First-principles data

ωB97M-V//r²SCAN+rVV10 gives the reaction Ru(dmpd)* + H2 → RuH(dmpd)* + H* (with that H on an atom that held the fragment) on amorphous HfO2 with 6.7 OH/nm² after O-H* + Ru(dmpd)2 → O-Ru(dmpd)* + Hdmpd (simulation cell cross-section 1.19 nm²) (remark: not checked against measurements; one patch of a glass that a learned potential made; the precursor's own reaction is doubtful; the product is barely a minimum) a reaction energy (from the separated reactants to the adsorbed products) of 0.49 eV.
optB88-vdW//r²SCAN+rVV10 predicts that the reaction O-[C3H9Si]* + Si(OH)(OtBu)3 → O-Si(OtBu)3* + [C3H9Si]OH (Si(OH)(OtBu)3 = tris(tert-butoxy)(hydroxy)silane) at a full inhibitor layer of (dimethylamino)trimethylsilane (bound by SiMe3(NMe2) + H* → SiC3H9* + C2H7N; 2.8 per nm²), less one molecule per cell, on a-SiO2 with a surface OH coverage of 4.1 per nm² (simulation cell cross-section 1.45 nm²) (remark: not checked against measurements; one patch of a glass that a learned potential made; the slab has a lower form) has a reaction energy (from the separated reactants to the adsorbed products) of -0.15 eV and a reaction energy (from the separated reactants to the separated products) of 0.30 eV.
r²SCAN+rVV10 gives the reaction CCTBA → Co2(CO)5(C6H10)* + CO* (CCTBA = dicobalt hexacarbonyl tert-butylacetylene) at a full inhibitor layer of (dimethylamino)trimethylsilane (bound by SiMe3(NMe2) → SiC5H14N* + ½ H2; 1.9 per nm²) on bare Ru(0001) (1.57 nm² cell) (remark: not checked against measurements; the inhibitors move aside, over an unknown barrier) a reaction energy (from the separated reactants to the adsorbed products) of -4.23 eV.
rev-vdW-DF2//r²SCAN+rVV10 gives the reaction Ru(cymene)(chd) → Ru(cymene)* + chd (with further changes of bonds; Ru(cymene)(chd) = (1,3-cyclohexadiene)(p-cymene)ruthenium) on O-covered TiN(111) (1 ML O in the sites the next N layer would occupy), 1/3 of the O carrying H (simulation cell cross-section 0.93 nm²) (remark: not checked against measurements) a reaction energy (from the separated reactants to the separated products, with the surface annealed) of 0.68 eV.